At the DFT (r2SCAN) level, Ta<sub>2</sub>Nb<sub>8</sub>O<sub>7</sub> [#123] shows a cell volume per atom of 13 Å³/atom.